At the r²SCAN+rVV10 level, Ba3Ge2La2Se4 (No. 166) shows an incompressibility of 51 GPa. According to DFT-r2SCAN, Sb2SrTe10 (No. 20) has an incompressibility of 15 GPa. According to DFT-r2SCAN, Al10F36MgNiTl2 (No. 2) has an incompressibility of 57 GPa. According to DFT-r2SCAN, As2CaO6 (No. 193) has an incompressibility of 133 GPa. At the DFT-r2SCAN level, LaMgO5Ta (No. 129) shows an incompressibility of 117 GPa. At the r²SCAN+U level, AgKO12Te2V2 (No. 9) shows an incompressibility of 107 GPa. According to DFT-PBEsol, MoPa4Ti (No. 191) has an incompressibility of 135 GPa. At the r²SCAN+U level, NiO2Pt (No. 166) shows an incompressibility of 201 GPa. According to DFT-r2SCAN, elpasolite-type F6FeK2Li (No. 225) has an incompressibility of 55 GPa. According to DFT-PBEsol, delafossite CuRhO2 (R-3m) has an incompressibility of 186 GPa. According to DFT-r2SCAN, HfAl4C4 (P-3m1) has an incompressibility of 188 GPa. At the DFT-r2SCAN level, CsRbSnBrCl5 (Imm2) shows an incompressibility of 13 GPa. According to DFT-r2SCAN, Nb4O10Ta9 (No. 123) has an incompressibility of 258 GPa. At the r²SCAN+U level, Gd3Ni2O9Ta (No. 14) shows an incompressibility of 173 GPa. According to r²SCAN+U, Na2NiHfO4 (P2/m) has an incompressibility of 116 GPa. At the DFT-r2SCAN level, Cu6CdZn5 (P-3m1) shows an incompressibility of 125 GPa.